First-principles data

Calculations on HgMo6Se6S2 (R-3, rhombohedral) with DFT-r2SCAN yield a mean atomic volume of 21.0 Å3/atom.